DFT results

Compound; Space group; Method; ΔH_f [eV atom⁻¹]
Sn3Ge2Si9; R3m; GGA-PBE; 0.13